Formula	Symmetry	Theory	Remark	Smallest vertical gap relative to the band gap Eg, both from DD-r2SCANH [eV]
neodymium scandium chloride (NdScCl3)	C2/m, #12	DD-r2SCANH	4f levels left out	0.19
MgPo	F-43m	DD-r2SCANH with spin-orbit coupling	-	0.00
ZrGeO4 (zirconium orthogermanate)	I41/amd, #141	DD-r2SCANH with spin-orbit coupling	-	0.00
strontium calcium oxide (SrCa2O3)	P-3m1, #164	DD-r2SCANH with spin-orbit coupling	-	0.31
actinium gallium oxide (AcGaO3)	Pm-3m, #221	DD-r2SCANH with spin-orbit coupling	-	0.00
Ge2 Hg3 K2 Se8	Aea2, #41	DD-r2SCANH with spin-orbit coupling	-	0.53
sodium zinc aluminum sulfide (NaZn2AlS4)	I-42m, #121	DD-r2SCANH with spin-orbit coupling	-	0.00
Cd2Ge2AsP3	C2	DD-r2SCANH with spin-orbit coupling	-	0.00
scheelite-type HfSiO4	I41/a	DD-r2SCANH with spin-orbit coupling	-	0.15
GaS (gallium monosulfide)	R-3m, #166	DD-r2SCANH with spin-orbit coupling	-	0.21
Ruddlesden–Popper Sr3Sn2O7	Cmc21, #36	DD-r2SCANH with spin-orbit coupling	-	0.14
CaNbO4	P-1	DD-r2SCANH with spin-orbit coupling	-	0.04
C2 La1 Li1 N4	P21/m, #11	DD-r2SCANH with spin-orbit coupling	-	0.11
magnesium zinc selenide (Mg3ZnSe4)	P-43m, #215	DD-r2SCANH with spin-orbit coupling	-	0.00
CuHgSeI	Pbam	DD-r2SCANH with spin-orbit coupling	-	0.00
LaVO4 (lanthanum orthovanadate)	P21/c, #14	DD-r2SCANH with spin-orbit coupling	-	0.10